Calculated properties

1. h-boron nitride (P6_3/mmc), vacancy–hydrogen defect pair (V_B–H_i), at the measured lattice, charge -1, spin 1/2, about C2v symmetry, nucleus: B with 3 N at 1.44 to 1.45 Å, 3.78 Å from the atom with the most spin, mean of 2 alike: PBEsol on HSE06 geometries isotropic component of the boron-11 hyperfine interaction 5.67 MHz, dipolar hyperfine coupling T of ¹¹B (A∥ = a_iso + 2T) 0.83 MHz, boron-11 quadrupole coupling constant (QCC) 3.41 MHz, atomic spin population (Voronoi partitioning) 0.004 electrons